First-principles data

DFT-HSE06 run on Si (elemental silicon), Ge-Se pair (GeSi–SeSi), charge +1, spin 1/2, about C3v symmetry, nucleus: Si with 4 Si at 2.35 to 2.36 Å, 7.93 Å from the atom with the most spin, mean of 3 alike (remark: probably depends on the cell's size) finished: N↑ − N↓ in the atom's Voronoi cell = 0.009 electrons, spin-up minus spin-down s occupation in the atom's PAW sphere = 0.001 electrons, net p-electron spin within the atom's projector augmented-wave sphere = 0.001 electrons, d-projected spin magnetization within the atom's PAW sphere = 0.001 electrons
r2SCAN+rVV10 run on clean Ir(100) surface after uptake of 13.6 F atoms/nm², reaction 1/2 F2(g) → F(surface), 1.18 nm² surface cell (remark: this method missed its lab check) finished: average reaction energy from zero to this coverage = -2.72 eV, mean reaction energy between 10.2 nm⁻² and this coverage = -2.33 eV
r2SCAN ΔSCF on r2SCAN+rVV10 geometries run on pristine GaN (10-10) facet, O atom (in HO2; bonded to H and O, and to Ga of the surface; donating an H bond to N) of reacted H2O2 (split into HO2 (on Ga) and H (on N)), adsorbate coverage of 1.01 per nm² (remark: its lab check passed, but had no case like this; other products may be lower; less sure, as electrons probably drifted into a level that the hole pulls down) finished: O 1s binding energy (referenced to the vacuum level of the adsorbate-free surface, calibrated to one measured line) = 538.65 eV
r2SCAN ΔSCF run on amorphous HfO₂/amorphous SiO₂ stack sandwiched between TiN(001) electrodes with 1.7 additional oxygen atoms/nm², Ti atom (bonded to 5 N at 1.99 to 2.16 Å and 1 F at 2.25 Å; bonded to the added F; in the electrode's outer plane against the amorphous HfO2) at F on O's site (2.1 Å into the amorphous HfO2 from the electrode's outer plane) in a stack (remark: atoms' shifts narrowly missed their lab check; one small model of the interface; the stack has a lower, rebuilt form) finished: defect-induced shift in the Ti 2p binding energy of the same atom = -0.27 eV
rev-vdW-DF2 run on reaction Co(acac)2* → Co(CH3C(O)CHC(CH2)O)(acac)* + H* on Co/Si-terminated CoSi(100) precovered with 3.8 I per nm², 1.56 nm² cell, acac: acetylacetonate (remark: the barrier may be too high, as the path starts above the reactants' lowest state; the search may have missed a lower arrangement of the layer) finished: C-H bond length in the transition state (breaking bond) = 1.66 Å, transition-state imaginary-mode wavenumber with immobile slab atoms, sign dropped = 1093 cm-1, net atomic Bader charges summed over the adsorbate in the transition state = -1.00 e, ZPE correction to the forward barrier = -0.21 eV
HSE06 on r2SCAN geometries run on amorphous In-Ga-Zn oxide (In:Ga:Zn = 4:1:1), In atom (bonded to 5 O; 3.46 Å from the defect) at interstitial H (charge -1; as H on metal; nearest metals Zn at 1.6 Å, In at 2.4 Å, Ga at 2.9 Å, In at 3.0 Å and In at 3.0 Å) (remark: such values missed their lab check, which had only other elements; a learned potential made the glass; usually not the lowest form at this charge) finished: ¹¹⁵In quadrupolar coupling constant C_Q = -221 MHz
DFT-r2SCAN run on zinc-blende ZnSe (F-43m), Gd on Zn's site finished: Bader charge of the Gd atom in charge state +1 = 1.83 e
DFT-HSE06 run on 4H-SiC (P63mc), As on Si's site next to Cl on C's site, 4H polytype, charge -1, spin 1/2, on the hexagonal site of C and the hexagonal site of Si, about C1 symmetry, nucleus: Si with 4 C at 1.88 to 1.89 Å, 2.66 Å from the atom with the most spin (remark: the isotropic part lacks core polarization) finished: ²⁹Si principal hyperfine coupling constant (smallest in magnitude) = -14.4 MHz, median-magnitude eigenvalue of A(²⁹Si) = -14.6 MHz, silicon-29 hyperfine interaction along the principal axis of strongest coupling = -19.9 MHz
r2SCAN+rVV10 run on antipolar orthorhombic (Pbca) Hf0.5Zr0.5O2 with Al on 6.25% of the cation sites, Gd on 6.25% of the cation sites and compensating vacancies on 3.12% of the O sites, stress-free, one quasi-random Hf14Zr14Al2Gd2O62 cell finished: effective coordination number of gadolinium = 6.4, d_mean(Gd), bond length = 2.308 Å, effective coordination number of oxygen = 3.3, d_mean(O), bond length = 2.120 Å
r2SCAN+rVV10 run on α-cristobalite SiO₂ (101) with silanol number α_OH = 4.9 nm⁻² (single silanols), C atom (in CHFeO2; bonded to H and 2 O) of the adsorbed product of the step O-Fe(C5H5)* + HCOOH → O-Fe(O2CH)* + CpH (earlier: FeCp2 binds at O-H and loses Cp as CpH), adsorbate coverage of 0.61 per nm² (remark: the product may have lower forms) finished: interatomic distance between bonded C and H atoms = 1.10 Å, interatomic distance between bonded C and O atoms = 1.26 Å, z − z(top heavy atom of the adsorbate-free surface) = 2.6 Å
LAK on r2SCAN geometries run on amorphous In-Zn oxide (In:Zn = 1:3), O atom (bonded to 2 In and 2 Zn; 3.25 Å from the defect) at interstitial H (charge -1; as H on metal; nearest metals Zn at 1.6 Å, Zn at 1.7 Å, In at 3.0 Å, Zn at 3.0 Å and In at 3.1 Å) (remark: such values missed their lab check; a learned potential made the glass; the structure isn't a minimum in HSE06; usually not the lowest form at this charge) finished: ¹⁷O QCC (C_Q) = 3.66 MHz
HSE06-D3//r2SCAN+rVV10 run on CoCp2 adsorbed on bare AlN(10-10), molecular adsorbate, areal density 1.08 nm⁻² (remark: not checked against measurements; partly dissociated, with a bond stretched by over 18%; at best metastable, as a reacted form is lower in r2SCAN+rVV10) finished: adsorption energy (negative if bound) = -2.40 eV
DFT-r2SCAN run on In₂O₃ (amorphous), In atom (bonded to 5 O; to 6 O without the defect; 2.78 Å from the defect) at interstitial H (charge -1; as H on metal; nearest metals In at 1.9 Å, In at 2.0 Å, In at 2.8 Å, In at 3.0 Å and In at 3.3 Å) (remark: such values missed their lab check, which had only other elements; a learned potential made the glass; usually not the lowest form at this charge) finished: ¹¹⁵In quadrupolar coupling constant C_Q = 338 MHz, asymmetry η_Q of the quadrupole coupling tensor = 0.72
DFT-r2SCAN run on amorphous phase of In-Ga-Zn-O with 3:2:1 cation stoichiometry, O atom (bonded to 1 In and 2 Ga; 3.83 Å from the defect) at interstitial H (charge +1; as a hydroxyl; nearest metals Zn at 2.4 Å, In at 2.6 Å, Zn at 2.8 Å, Ga at 3.2 Å and Ga at 3.4 Å) (remark: not checked against measurements; a learned potential made the glass; without the cell's charged background, about 0.2 eV higher per unit of positive charge; with the core hole its sign may differ) finished: initial-state ΔBE(O 1s) vs. the O mean in the defect-free film = 0.55 eV, initial-state contribution to the O 1s binding energy shift, referenced to the same atom with no defect present = 0.24 eV
DFT-r2SCAN run on indium gallium oxide (amorphous, 3 In per 1 Ga), In atom (bonded to 6 O at 2.11 to 2.34 Å), quenched sample no. 8, free of defects (remark: such values missed their lab check, which had only other elements; a learned potential made the glass) finished: ¹¹⁵In quadrupolar coupling constant C_Q = 188 MHz, asymmetry η_Q of the quadrupole coupling tensor = 0.29
ωB97M-V//ωB97X-D3(BJ) run on gas-phase dissociative electron attachment e⁻ + MgCp(SiH3) → MgCp + SiH3⁻ (remark: not checked against measurements) finished: minimum energy thermochemically required for the reaction at 0 K = 1.29 eV